DFT results

Calculations on the reaction OH* → H* + O* on Si-terminated tetragonal MoSi2(112) precovered with 7.3 O per nm² (1.24 nm² cell) with r2SCAN+rVV10//rev-vdW-DF2 (remark: the same calculation in rev-vdW-DF2 missed its lab check on clean surfaces' barriers; the layer has a lower arrangement that the search missed; the surface itself rearranges; counts from the reactant's rearranged layer; may include a further rebuilding of the surface) yield a transition-state destabilisation relative to the clean surface, both energies referenced to the gas (positive = less stable) of -1.47 eV. With rev-vdW-DF2, we obtain for SiH4(ads) → SiH3(ads) + H(ads) on Mo(110) at a F precoverage of 10.7 nm⁻² (1.12 nm² cell) (remark: this method missed its lab check on clean surfaces' barriers; the layer has a lower arrangement that the search missed; the layer rearranges into a higher form than its reference, and a lower one may exist; the clean surface's value is doubtful; the top lies below the separated reactants or products) a transition-state destabilisation relative to the clean surface, both energies referenced to the gas (positive = less stable) of 1.08 eV.